Computed values

Compound & Case & Method & Remark & Result \\
\hline
SiF4_ads → SiF3_ads + F_ads on silicon-terminated tetragonal WSi2(112) & - & rev-vdW-DF2 & not checked against measurements & reaction energy (each species adsorbed separately) -1.05 eV \\
I-elimination step cyclo[CH(SiI3)CHCHCHCH]* → cyclo[CH(SiI2)CHCHCHCH]* + I* on a NiSi(111) slab with Ni/Si termination & - & RPBE//rev-vdW-DF2 & not checked against measurements & reaction energy (each species adsorbed separately) -1.07 eV \\
clean (100)-oriented TiN surface & trimethoxy(propyl)silane adsorbed, slab cell with a surface area of 1.16 nm² & transition-state theory on r²SCAN+rVV10 & not checked against measurements; crowded by its periodic images & Arrhenius activation energy of molecular desorption (250 °C) 2.23 eV; log10 of the prefactor of molecular desorption in s⁻¹ (250 °C) 22.5; log10 of the rate constant of molecular desorption in s⁻¹ (150 °C) -4.1; log10 of the rate constant of molecular desorption in s⁻¹ (250 °C) 1.0; log10 of the rate constant of molecular desorption in s⁻¹ (350 °C) 4.4; log10 of the rate constant of molecular desorption in s⁻¹ (450 °C) 6.9 \\
clean (111) surface of iridium & Cl atom (bonded to Ga, and to Ir of the surface; one of 2 alike) of intact adsorbed GaCl3, 0.98 nm⁻² coverage & PBEsol ΔSCF on r²SCAN+rVV10 geometries & its lab check passed, but had no case like this; at best metastable, as a reacted form is lower & core-level Cl 2p3/2 binding energy (from the Fermi level, calibrated to one measured line) 198.14 eV \\
solid Ga(C8H20N3)Cl2 (C8H20N3 has SMILES CN(C)CC[N-]CCN(C)C) & molecular crystal, P21/c, Z = 4 (primitive cell), ordered model of the disordered structure & r²SCAN-D4//rev-vdW-DF2 & the same calculation in rev-vdW-DF2 missed its lab check on differences between like compounds & static sublimation energy (no vibrations) 97.1 kJ/mol; sublimation enthalpy at 298 K (estimated as the static energy minus 2RT) 92.2 kJ/mol; D4 dispersion part of the static sublimation energy 57.8 kJ/mol \\
wurtzite AlN with Mg on 25% of the cation sites and Ta on 12.5% of the cation sites & (0001) film at -1% biaxial strain, one quasi-random Al30Mg12Ta6N48 cell, single domain & r2SCAN & not checked against measurements & elastic constant C11 319 GPa; elastic constant C12 137 GPa; elastic constant C13 110 GPa; elastic constant C33 261 GPa; elastic constant C44 90 GPa \\
reaction Mo((CH3)3CN)2(N(CH3)2)2(NH)* → Mo((CH3)3CN)2(N(CH3)2)(NH)* + N(CH3)2* on Mo/N-terminated β-Mo2N(001) & - & optB88-vdW//rev-vdW-DF2 & this method puts whole depositions too far uphill; the program warned about an electronic state & reaction energy (each species adsorbed separately) -1.51 eV \\
a free-standing (-101) film of 8 cation layers cut from monoclinic (P21/c) Hf0.5Zr0.5O2 & Hf and Zr in alternate planes, at -3% biaxial strain, bare & r²SCAN+rVV10 & not checked against measurements & effective coordination number in cation layer 1 (counted from the surface, mean of both faces) 5.3; effective coordination number in cation layer 2 (counted from the surface, mean of both faces) 6.9; effective coordination number in cation layer 3 (counted from the surface, mean of both faces) 6.7; effective coordination number in cation layer 4 (counted from the surface, mean of both faces) 6.8 \\
4H-silicon carbide & pair made of an As dopant on a Si site and C on the Si site, 4H polytype, charge +1, C1 symmetry, local vibrational mode: the 5th highest of 6 found about its light atoms, mainly a stretch of C-C, in a phonon gap & r2SCAN & the defect has a further local mode, which wasn't calculated & share of the mode's kinetic energy (on a C 1.69 Å from the defect's C) 0.45; share of the mode's kinetic energy (on the defect's C) 0.12; share of the mode's kinetic energy (on a C 1.67 Å from the defect's C, the higher in share of 2 such) 0.07; share of the mode's kinetic energy (on a C 1.67 Å from the defect's C, the lower in share of 2 such) 0.07; share of the mode's kinetic energy (on a C 1.68 Å from the defect's C) 0.03 \\
gaseous IBr & name: iodine monobromide & PBE0-D3(BJ)//ωB97X-D3(BJ) & not checked against measurements; probably a little low, as the bonds to iodine come out too short & vertical electron affinity 1.54 eV; anion vertical detachment energy 3.46 eV \\
Al at the Σ11 (332)[1-10] symmetric tilt grain boundary in bcc Mo & substituting for Mo, 1.07 solute atoms per nm² & LAK + Landauer transport & the same calculation in r2SCAN missed its lab check on pure metals' clean boundaries; may not be converged & specific resistance added to the clean boundary's -0.048 fΩ m²; specific resistance 0.909 fΩ m²; mean electron reflection probability 51.3 %; Landauer conductance per area 0.5641 ×10¹⁵ S/m² \\
C dangling bond (backed by three Si, a C adatom over a second-layer C) near the interface of SiO2 on the polar faces of 4H-SiC (model 2) & 0.4 Å deep in amorphous SiO2 measured from interface 1, SiO2 on the (0001) Si face of 4H-SiC & HSE06 & one site in one model & net spin moment (charge state -1) 0.00 μB; length of the C atom's shortest bond, to Si (charge state -1) 2.016 Å; intrinsic atomic orbital (IAO) charge of the C atom (charge state -1) -0.95 e \\